First-principles data

## Ga<sub>2</sub>Mg<sub>2</sub>Lu (space group I4/mmm)
DFT (r2SCAN) results
magnetization M: 0.00 μB per atom

## La4Lu (space group R-3m)
DFT (r2SCAN) results
atomic volume: 36.2 Å^3/atom